First-principles data

## Cu3WO6 (Pa-3), temperature: 300
Boltzmann equation in PET-OMat, on a structure that the potential relaxed and DFT didn't results
wave-like tunneling fraction of κL at 300 K from the Boltzmann transport equation with a machine learning potential: 28.34 %
four-phonon scattering fraction for heat-carrying phonons at 300 K (BTE, MLIP): 11.4 %
phonon mean-free-path at a normalised accumulated thermal conductivity of 0.5 at 300 K (Peierls–Boltzmann equation, ML interatomic potential): 44.6 nm
MLIP lattice thermal conductivity in the a direction at 300 K from the phonon BTE: 1.57 W/m-K
lattice thermal conductivity along the b axis at 300 K from the Boltzmann transport equation with a machine-learning potential: 1.57 W/m-K
c-axis lattice thermal conductivity at 300 K from the Boltzmann transport equation with a machine-learned potential: 1.57 W/m-K

## IrPS (P213), temperature: 300
Boltzmann equation in PET-MAD, on a structure that the potential relaxed and DFT didn't results
wave-like tunneling fraction of κL at 300 K from the Boltzmann transport equation with a machine learning potential: 0.12 %
four-phonon scattering fraction for heat-carrying phonons at 300 K (BTE, MLIP): 3.6 %
phonon mean-free-path at a normalised accumulated thermal conductivity of 0.5 at 300 K (Peierls–Boltzmann equation, ML interatomic potential): 333.5 nm
MLIP lattice thermal conductivity in the a direction at 300 K from the phonon BTE: 53.28 W/m-K
lattice thermal conductivity along the b axis at 300 K from the Boltzmann transport equation with a machine-learning potential: 53.28 W/m-K
c-axis lattice thermal conductivity at 300 K from the Boltzmann transport equation with a machine-learned potential: 53.28 W/m-K

## zinc blende MgTe, temperature: 300
Boltzmann equation in PET-MAD, on a structure that the potential relaxed and DFT didn't results
wave-like tunneling fraction of κL at 300 K from the Boltzmann transport equation with a machine learning potential: 1.05 %
four-phonon scattering fraction for heat-carrying phonons at 300 K (BTE, MLIP): 19.7 %
phonon mean-free-path at a normalised accumulated thermal conductivity of 0.5 at 300 K (Peierls–Boltzmann equation, ML interatomic potential): 196.3 nm
MLIP lattice thermal conductivity in the a direction at 300 K from the phonon BTE: 17.08 W/m-K
lattice thermal conductivity along the b axis at 300 K from the Boltzmann transport equation with a machine-learning potential: 17.08 W/m-K
c-axis lattice thermal conductivity at 300 K from the Boltzmann transport equation with a machine-learned potential: 17.08 W/m-K

## LiInTe2 (I-42d, no. 122), temperature: 300
Boltzmann equation in PET-MAD, on a structure that the potential relaxed and DFT didn't results
wave-like tunneling fraction of κL at 300 K from the Boltzmann transport equation with a machine learning potential: 1.38 %
four-phonon scattering fraction for heat-carrying phonons at 300 K (BTE, MLIP): 22.3 %
phonon mean-free-path at a normalised accumulated thermal conductivity of 0.5 at 300 K (Peierls–Boltzmann equation, ML interatomic potential): 121.4 nm
MLIP lattice thermal conductivity in the a direction at 300 K from the phonon BTE: 4.31 W/m-K
lattice thermal conductivity along the b axis at 300 K from the Boltzmann transport equation with a machine-learning potential: 4.31 W/m-K
c-axis lattice thermal conductivity at 300 K from the Boltzmann transport equation with a machine-learned potential: 5.80 W/m-K

## RbPaO3 (Pm-3m, no. 221), temperature: 300
Boltzmann equation in PET-MAD, on a structure that the potential relaxed and DFT didn't results
wave-like tunneling fraction of κL at 300 K from the Boltzmann transport equation with a machine learning potential: 8.52 %
four-phonon scattering fraction for heat-carrying phonons at 300 K (BTE, MLIP): 21.4 %
phonon mean-free-path at a normalised accumulated thermal conductivity of 0.5 at 300 K (Peierls–Boltzmann equation, ML interatomic potential): 7.7 nm
MLIP lattice thermal conductivity in the a direction at 300 K from the phonon BTE: 4.00 W/m-K
lattice thermal conductivity along the b axis at 300 K from the Boltzmann transport equation with a machine-learning potential: 4.00 W/m-K
c-axis lattice thermal conductivity at 300 K from the Boltzmann transport equation with a machine-learned potential: 4.00 W/m-K

## HoNbO3 (Ima2, no. 46), temperature: 300
Boltzmann equation in PET-OMat, on a structure that the potential relaxed and DFT didn't results
wave-like tunneling fraction of κL at 300 K from the Boltzmann transport equation with a machine learning potential: 2.30 %
four-phonon scattering fraction for heat-carrying phonons at 300 K (BTE, MLIP): 4.1 %
phonon mean-free-path at a normalised accumulated thermal conductivity of 0.5 at 300 K (Peierls–Boltzmann equation, ML interatomic potential): 31.7 nm
MLIP lattice thermal conductivity in the a direction at 300 K from the phonon BTE: 25.51 W/m-K
lattice thermal conductivity along the b axis at 300 K from the Boltzmann transport equation with a machine-learning potential: 5.10 W/m-K
c-axis lattice thermal conductivity at 300 K from the Boltzmann transport equation with a machine-learned potential: 19.77 W/m-K

## Zn3WN4 (P-43m, no. 215), temperature: 300
Boltzmann equation in PET-MAD, on a structure that the potential relaxed and DFT didn't results
wave-like tunneling fraction of κL at 300 K from the Boltzmann transport equation with a machine learning potential: 0.69 %
four-phonon scattering fraction for heat-carrying phonons at 300 K (BTE, MLIP): 8.4 %
phonon mean-free-path at a normalised accumulated thermal conductivity of 0.5 at 300 K (Peierls–Boltzmann equation, ML interatomic potential): 175.4 nm
MLIP lattice thermal conductivity in the a direction at 300 K from the phonon BTE: 52.38 W/m-K
lattice thermal conductivity along the b axis at 300 K from the Boltzmann transport equation with a machine-learning potential: 52.38 W/m-K
c-axis lattice thermal conductivity at 300 K from the Boltzmann transport equation with a machine-learned potential: 52.38 W/m-K

## BeSiAs2 (P-4m2, no. 115), temperature: 300
Boltzmann equation in PET-MAD, on a structure that the potential relaxed and DFT didn't results
wave-like tunneling fraction of κL at 300 K from the Boltzmann transport equation with a machine learning potential: 0.02 %
four-phonon scattering fraction for heat-carrying phonons at 300 K (BTE, MLIP): 14.7 %
phonon mean-free-path at a normalised accumulated thermal conductivity of 0.5 at 300 K (Peierls–Boltzmann equation, ML interatomic potential): 388.6 nm
MLIP lattice thermal conductivity in the a direction at 300 K from the phonon BTE: 176.17 W/m-K
lattice thermal conductivity along the b axis at 300 K from the Boltzmann transport equation with a machine-learning potential: 176.17 W/m-K
c-axis lattice thermal conductivity at 300 K from the Boltzmann transport equation with a machine-learned potential: 125.24 W/m-K

## Ag2ZnSnTe4 (I-4, no. 82), temperature: 300
Boltzmann equation in PET-MAD, on a structure that the potential relaxed and DFT didn't results
wave-like tunneling fraction of κL at 300 K from the Boltzmann transport equation with a machine learning potential: 3.98 %
four-phonon scattering fraction for heat-carrying phonons at 300 K (BTE, MLIP): 22.9 %
phonon mean-free-path at a normalised accumulated thermal conductivity of 0.5 at 300 K (Peierls–Boltzmann equation, ML interatomic potential): 93.4 nm
MLIP lattice thermal conductivity in the a direction at 300 K from the phonon BTE: 1.97 W/m-K
lattice thermal conductivity along the b axis at 300 K from the Boltzmann transport equation with a machine-learning potential: 1.97 W/m-K
c-axis lattice thermal conductivity at 300 K from the Boltzmann transport equation with a machine-learned potential: 1.86 W/m-K

## Zn3Ga4N6 (P2_1/c, no. 14), temperature: 300
Boltzmann equation in PET-MAD, on a structure that the potential relaxed and DFT didn't results
wave-like tunneling fraction of κL at 300 K from the Boltzmann transport equation with a machine learning potential: 1.14 %
four-phonon scattering fraction for heat-carrying phonons at 300 K (BTE, MLIP): 3.9 %
phonon mean-free-path at a normalised accumulated thermal conductivity of 0.5 at 300 K (Peierls–Boltzmann equation, ML interatomic potential): 52.4 nm
MLIP lattice thermal conductivity in the a direction at 300 K from the phonon BTE: 23.01 W/m-K
lattice thermal conductivity along the b axis at 300 K from the Boltzmann transport equation with a machine-learning potential: 8.72 W/m-K
c-axis lattice thermal conductivity at 300 K from the Boltzmann transport equation with a machine-learned potential: 39.25 W/m-K

## MgZn2S3 (Imm2, no. 44), temperature: 300
Boltzmann equation in PET-MAD, on a structure that the potential relaxed and DFT didn't results
wave-like tunneling fraction of κL at 300 K from the Boltzmann transport equation with a machine learning potential: 0.65 %
four-phonon scattering fraction for heat-carrying phonons at 300 K (BTE, MLIP): 8.8 %
phonon mean-free-path at a normalised accumulated thermal conductivity of 0.5 at 300 K (Peierls–Boltzmann equation, ML interatomic potential): 250.8 nm
MLIP lattice thermal conductivity in the a direction at 300 K from the phonon BTE: 20.66 W/m-K
lattice thermal conductivity along the b axis at 300 K from the Boltzmann transport equation with a machine-learning potential: 16.95 W/m-K
c-axis lattice thermal conductivity at 300 K from the Boltzmann transport equation with a machine-learned potential: 19.75 W/m-K

## MgSiO3 (R-3, no. 148), temperature: 300
Boltzmann equation in PET-MAD, on a structure that the potential relaxed and DFT didn't results
wave-like tunneling fraction of κL at 300 K from the Boltzmann transport equation with a machine learning potential: 2.41 %
four-phonon scattering fraction for heat-carrying phonons at 300 K (BTE, MLIP): 2.9 %
phonon mean-free-path at a normalised accumulated thermal conductivity of 0.5 at 300 K (Peierls–Boltzmann equation, ML interatomic potential): 38.3 nm
MLIP lattice thermal conductivity in the a direction at 300 K from the phonon BTE: 25.55 W/m-K
lattice thermal conductivity along the b axis at 300 K from the Boltzmann transport equation with a machine-learning potential: 25.55 W/m-K
c-axis lattice thermal conductivity at 300 K from the Boltzmann transport equation with a machine-learned potential: 18.75 W/m-K
expt.: MgSiO3 (enstatite, Pbca): thermal conductivity = 4.34 W/(m K) (293 K), thermal conductivity = 4.5 W/(m K) (298 K, average of literature measurements, mostly 20-35 C)

## CsCuCdSiTe4 (P3_1, no. 144), temperature: 300
Boltzmann equation in PET-MAD, on a structure that the potential relaxed and DFT didn't results
wave-like tunneling fraction of κL at 300 K from the Boltzmann transport equation with a machine learning potential: 18.57 %
four-phonon scattering fraction for heat-carrying phonons at 300 K (BTE, MLIP): 7.1 %
phonon mean-free-path at a normalised accumulated thermal conductivity of 0.5 at 300 K (Peierls–Boltzmann equation, ML interatomic potential): 40.8 nm
MLIP lattice thermal conductivity in the a direction at 300 K from the phonon BTE: 0.82 W/m-K
lattice thermal conductivity along the b axis at 300 K from the Boltzmann transport equation with a machine-learning potential: 0.82 W/m-K
c-axis lattice thermal conductivity at 300 K from the Boltzmann transport equation with a machine-learned potential: 0.84 W/m-K

## Sr3PbHf4O12 (Pm), temperature: 300
Boltzmann equation in PET-MAD, on a structure that the potential relaxed and DFT didn't results
wave-like tunneling fraction of κL at 300 K from the Boltzmann transport equation with a machine learning potential: 31.81 %
four-phonon scattering fraction for heat-carrying phonons at 300 K (BTE, MLIP): 6.3 %
phonon mean-free-path at a normalised accumulated thermal conductivity of 0.5 at 300 K (Peierls–Boltzmann equation, ML interatomic potential): 2.6 nm
MLIP lattice thermal conductivity in the a direction at 300 K from the phonon BTE: 2.23 W/m-K
lattice thermal conductivity along the b axis at 300 K from the Boltzmann transport equation with a machine-learning potential: 1.87 W/m-K
c-axis lattice thermal conductivity at 300 K from the Boltzmann transport equation with a machine-learned potential: 2.30 W/m-K

## Mg2Pb (Fm-3m), temperature: 300
Boltzmann equation in PET-MAD, on a structure that the potential relaxed and DFT didn't results
wave-like tunneling fraction of κL at 300 K from the Boltzmann transport equation with a machine learning potential: 2.46 %
four-phonon scattering fraction for heat-carrying phonons at 300 K (BTE, MLIP): 14.0 %
phonon mean-free-path at a normalised accumulated thermal conductivity of 0.5 at 300 K (Peierls–Boltzmann equation, ML interatomic potential): 29.3 nm
MLIP lattice thermal conductivity in the a direction at 300 K from the phonon BTE: 6.38 W/m-K
lattice thermal conductivity along the b axis at 300 K from the Boltzmann transport equation with a machine-learning potential: 6.38 W/m-K
c-axis lattice thermal conductivity at 300 K from the Boltzmann transport equation with a machine-learned potential: 6.38 W/m-K

## Sn2GeSi (I-42d, no. 122), temperature: 300
Boltzmann equation in PET-MAD, on a structure that the potential relaxed and DFT didn't results
wave-like tunneling fraction of κL at 300 K from the Boltzmann transport equation with a machine learning potential: 0.46 %
four-phonon scattering fraction for heat-carrying phonons at 300 K (BTE, MLIP): 24.2 %
phonon mean-free-path at a normalised accumulated thermal conductivity of 0.5 at 300 K (Peierls–Boltzmann equation, ML interatomic potential): 901.5 nm
MLIP lattice thermal conductivity in the a direction at 300 K from the phonon BTE: 34.67 W/m-K
lattice thermal conductivity along the b axis at 300 K from the Boltzmann transport equation with a machine-learning potential: 34.67 W/m-K
c-axis lattice thermal conductivity at 300 K from the Boltzmann transport equation with a machine-learned potential: 32.64 W/m-K

## Mg2ZnN2 (R-3m), temperature: 300, grain: 20
Boltzmann equation in PET-MAD, on a structure that the potential relaxed and DFT didn't results
wave-like tunneling fraction of κL at 300 K from the Boltzmann transport equation with a machine learning potential: 0.60 %
four-phonon scattering fraction for heat-carrying phonons at 300 K (BTE, MLIP): 5.0 %
phonon mean-free-path at a normalised accumulated thermal conductivity of 0.5 at 300 K (Peierls–Boltzmann equation, ML interatomic potential): 72.6 nm
MLIP lattice thermal conductivity in the a direction at 300 K from the phonon BTE: 29.71 W/m-K
lattice thermal conductivity along the b axis at 300 K from the Boltzmann transport equation with a machine-learning potential: 29.71 W/m-K
c-axis lattice thermal conductivity at 300 K from the Boltzmann transport equation with a machine-learned potential: 40.75 W/m-K

## Cs2CuCdGaS4 (Cc, no. 9), temperature: 300
Boltzmann equation in PET-MAD, on a structure that the potential relaxed and DFT didn't results
wave-like tunneling fraction of κL at 300 K from the Boltzmann transport equation with a machine learning potential: 38.77 %
four-phonon scattering fraction for heat-carrying phonons at 300 K (BTE, MLIP): 13.8 %
phonon mean-free-path at a normalised accumulated thermal conductivity of 0.5 at 300 K (Peierls–Boltzmann equation, ML interatomic potential): 6.8 nm
MLIP lattice thermal conductivity in the a direction at 300 K from the phonon BTE: 0.34 W/m-K
lattice thermal conductivity along the b axis at 300 K from the Boltzmann transport equation with a machine-learning potential: 0.44 W/m-K
c-axis lattice thermal conductivity at 300 K from the Boltzmann transport equation with a machine-learned potential: 0.44 W/m-K

## CuScSe2 (P3m1, no. 156), temperature: 300
Boltzmann equation in PET-MAD, on a structure that the potential relaxed and DFT didn't results
wave-like tunneling fraction of κL at 300 K from the Boltzmann transport equation with a machine learning potential: 4.00 %
four-phonon scattering fraction for heat-carrying phonons at 300 K (BTE, MLIP): 9.0 %
phonon mean-free-path at a normalised accumulated thermal conductivity of 0.5 at 300 K (Peierls–Boltzmann equation, ML interatomic potential): 44.9 nm
MLIP lattice thermal conductivity in the a direction at 300 K from the phonon BTE: 4.34 W/m-K
lattice thermal conductivity along the b axis at 300 K from the Boltzmann transport equation with a machine-learning potential: 4.34 W/m-K
c-axis lattice thermal conductivity at 300 K from the Boltzmann transport equation with a machine-learned potential: 2.98 W/m-K

## LiLuFeH6 (F-43m, no. 216), temperature: 300
Boltzmann equation in PET-MAD, on a structure that the potential relaxed and DFT didn't results
wave-like tunneling fraction of κL at 300 K from the Boltzmann transport equation with a machine learning potential: 5.00 %
four-phonon scattering fraction for heat-carrying phonons at 300 K (BTE, MLIP): 17.0 %
phonon mean-free-path at a normalised accumulated thermal conductivity of 0.5 at 300 K (Peierls–Boltzmann equation, ML interatomic potential): 23.8 nm
MLIP lattice thermal conductivity in the a direction at 300 K from the phonon BTE: 4.17 W/m-K
lattice thermal conductivity along the b axis at 300 K from the Boltzmann transport equation with a machine-learning potential: 4.17 W/m-K
c-axis lattice thermal conductivity at 300 K from the Boltzmann transport equation with a machine-learned potential: 4.17 W/m-K

## ZnMoN2 (P6_3mc, no. 186), temperature: 300
Boltzmann equation in PET-MAD, on a structure that the potential relaxed and DFT didn't results
wave-like tunneling fraction of κL at 300 K from the Boltzmann transport equation with a machine learning potential: 0.52 %
four-phonon scattering fraction for heat-carrying phonons at 300 K (BTE, MLIP): 5.9 %
phonon mean-free-path at a normalised accumulated thermal conductivity of 0.5 at 300 K (Peierls–Boltzmann equation, ML interatomic potential): 28.5 nm
MLIP lattice thermal conductivity in the a direction at 300 K from the phonon BTE: 28.03 W/m-K
lattice thermal conductivity along the b axis at 300 K from the Boltzmann transport equation with a machine-learning potential: 28.03 W/m-K
c-axis lattice thermal conductivity at 300 K from the Boltzmann transport equation with a machine-learned potential: 10.28 W/m-K

## TaVO4 (I4_1md, no. 109), temperature: 300, grain: 50
Boltzmann equation in PET-OMat, on a structure that the potential relaxed and DFT didn't results
wave-like tunneling fraction of κL at 300 K from the Boltzmann transport equation with a machine learning potential: 5.63 %
four-phonon scattering fraction for heat-carrying phonons at 300 K (BTE, MLIP): 6.6 %
phonon mean-free-path at a normalised accumulated thermal conductivity of 0.5 at 300 K (Peierls–Boltzmann equation, ML interatomic potential): 34.0 nm
MLIP lattice thermal conductivity in the a direction at 300 K from the phonon BTE: 8.20 W/m-K
lattice thermal conductivity along the b axis at 300 K from the Boltzmann transport equation with a machine-learning potential: 8.20 W/m-K
c-axis lattice thermal conductivity at 300 K from the Boltzmann transport equation with a machine-learned potential: 9.85 W/m-K

## Mg2ZnAs2 (I4_1/acd, no. 142), temperature: 300
Boltzmann equation in PET-MAD, on a structure that the potential relaxed and DFT didn't results
wave-like tunneling fraction of κL at 300 K from the Boltzmann transport equation with a machine learning potential: 38.40 %
four-phonon scattering fraction for heat-carrying phonons at 300 K (BTE, MLIP): 10.3 %
phonon mean-free-path at a normalised accumulated thermal conductivity of 0.5 at 300 K (Peierls–Boltzmann equation, ML interatomic potential): 25.0 nm
MLIP lattice thermal conductivity in the a direction at 300 K from the phonon BTE: 0.98 W/m-K
lattice thermal conductivity along the b axis at 300 K from the Boltzmann transport equation with a machine-learning potential: 0.98 W/m-K
c-axis lattice thermal conductivity at 300 K from the Boltzmann transport equation with a machine-learned potential: 0.81 W/m-K

## CeHf2O6 (P-31m), temperature: 300
Boltzmann equation in PET-OMat, on a structure that the potential relaxed and DFT didn't results
wave-like tunneling fraction of κL at 300 K from the Boltzmann transport equation with a machine learning potential: 4.78 %
four-phonon scattering fraction for heat-carrying phonons at 300 K (BTE, MLIP): 3.7 %
phonon mean-free-path at a normalised accumulated thermal conductivity of 0.5 at 300 K (Peierls–Boltzmann equation, ML interatomic potential): 29.6 nm
MLIP lattice thermal conductivity in the a direction at 300 K from the phonon BTE: 7.49 W/m-K
lattice thermal conductivity along the b axis at 300 K from the Boltzmann transport equation with a machine-learning potential: 7.49 W/m-K
c-axis lattice thermal conductivity at 300 K from the Boltzmann transport equation with a machine-learned potential: 6.21 W/m-K